Simulation summary

compound, symmetry, case, theory, result
SiCO4, C2221, -, PBE, cell parameter a 6.342 Å; lattice parameter b 6.346 Å; unit cell dimension c 6.313 Å
MgZn, #194, -, PBE, cell parameter a 5.302 Å; unit cell dimension c 8.984 Å
In2CO, R3m, "N substituting for O, 1 in 7", PBE, cell parameter a 3.656 Å; unit cell dimension c 17.67 Å; mean dopant–neighbour distance over the 4 closest atoms 2.211 Å; lattice volume change on a per-atom basis -0.509 %
GeAsSe, -, sheet, PBEsol, cell parameter a 5.032 Å; lattice parameter b 10.18 Å; geometric thickness (center to center of the outermost atoms) 3.406 Å
TaNb3P4, #1, "W_Nb center (site 1 of 3), 1/9 substitution", PBE, cell parameter a 3.341 Å; lattice parameter b 6.155 Å; unit cell dimension c 6.661 Å; mean dopant–neighbour distance over the 6 closest atoms 2.512 Å; lattice volume change on a per-atom basis -0.920 %
Zr6CN3, #146, "O_N center (site 1 of 3), 1/9 substitution", PBE, cell parameter a 5.684 Å; unit cell dimension c 15.83 Å; mean dopant–neighbour distance over the 6 closest atoms 2.327 Å; lattice volume change on a per-atom basis -0.001 %
Na3AgO2, #72, "Ca_Na center (site 2 of 2), 1/12 substitution", r2SCAN, cell parameter a 5.490 Å; lattice parameter b 10.99 Å; unit cell dimension c 5.919 Å; mean dopant–neighbour distance over the 4 closest atoms 2.308 Å; lattice volume change on a per-atom basis 3.118 %
cubic pyrochlore Y2Ge2O7, -, "Ga_Ge center, 1/8 substitution", PBE, cell parameter a 10.04 Å; mean dopant–neighbour distance over the 6 closest atoms 2.007 Å; lattice volume change on a per-atom basis 0.750 %